DFT results

Crystal	System	Theory	Remark	log10(k_1/s⁻¹), forward step, T = 200 °C	log10(k_1/s⁻¹), forward step, T = 300 °C	log10(k_1/s⁻¹), forward step, T = 400 °C	log10 of the reactive sticking probability at 300 °C, assuming no blocking by the layer
reaction Ir(MeCp)(chd)* → Ir(chd)* + (MeCp)* on Ir(111) precovered with 5.6 NH per nm²	1.61 nm² cell, chd: 1,3-cyclohexadiene	harmonic transition-state theory on rev-vdW-DF2	this method missed its lab check on clean surfaces' barriers; the layer has a lower arrangement that the search missed; the search may have missed a lower arrangement of the layer; DFT didn't follow the whole path; may be too fast, as any rise to the separated fragments isn't counted	-6.3	-2.8	-0.3	-12.5